First-principles data

* reduced-density amorphous InGaZnO₄ (ρ = 5.53 g cm⁻³), O atom (bonded to 1 In, 1 Ga and 2 Zn; 2.70 Å from the defect) at an O vacancy holding one H (charge -1; as H on metal; the missing O was bonded to 2 In, 1 Ga and 1 Zn; nearest metals Zn at 1.6 Å, In at 2.0 Å, In at 2.7 Å, Ga at 3.3 Å and Zn at 3.4 Å): LAK on r²SCAN geometries (remark: such values missed their lab check; a learned potential made the glass; metals trap two of the electrons, and in HSE06 such forms are almost never as stable as charge +1; includes a lasting rearrangement of the glass) C_Q (e²qQ/h) of ¹⁷O -3.70 MHz